First-principles data

crystal & symmetry & functional & remark & result \\
\hline
BaAg₂GeS₄ & I222 & r2SCAN & - & largest shear thickness coupling k2 0.2 %; largest clamped film e31f 0.16 C/m²; largest harvesting figure 0.19 GPa \\
inverse weberite MnGaF₅·2H₂O & - & r²SCAN+U and HSE06 & - & strongest infrared line 3627 cm-1; strongest infrared line's intensity 2050 km/mol; total infrared intensity 6345 km/mol; highest polar longitudinal frequency 3677 cm-1 \\
AuSb₂O₆ & P4₂/mnm & r2SCAN & has imaginary modes & most imaginary phonon frequency -191 cm-1 \\
AgSc₅S₈ & F4̄3m & r2SCAN & - & mean phonon frequency (Ag) 84 cm-1; mean phonon frequency (Sc) 209 cm-1; mean phonon frequency (S) 237 cm-1 \\